Simulation summary

formula & case & functional & result \\
\hline
third intermediate in the aqueous cleavage of the B-N bond of B(NH2)2-NHB(NH2)2 (a cluster model of boron nitride) by HF & 3 further explicit waters, etchant at 1 mol/L, associative path; at this point: adduct & ωB97M-V/SMD//B3LYP-D4 & Wiberg bond order between the central B and the leaving N 0.62; charge of the central B in Knizia's intrinsic atomic orbital scheme 0.84 e; leaving-nitrogen IAO charge -0.71 e; Wiberg bond index of the newly formed B–F bond 0.68 \\
third transition state in the aqueous cleavage of the B-N bond of B(NH2)2-NHB(NH2)2 (a cluster model of boron nitride) by OH⁻ & 3 further explicit waters, etchant at 1 mol/L, associative path; at this point: B-N breaks & ωB97M-V/SMD//B3LYP-D4 & Wiberg bond order between the central B and the leaving N 0.28; charge of the central B in Knizia's intrinsic atomic orbital scheme 0.79 e; leaving-nitrogen IAO charge -0.78 e \\